First-principles data

| crystal | case | functional | remark | mean Born effective charge of O along a [e] | mean Born effective charge of O along b [e] | mean Born effective charge of O along c [e] |
|---|---|---|---|---|---|---|
| Ruddlesden-Popper-type Ba4Zr3O10 | stress-free, space group I4/mmm, the ideal Ruddlesden-Popper cell's axes a ≤ b | PBEsol on r²SCAN+rVV10 geometries | not checked against measurements | -2.86 | -2.86 | -2.86 |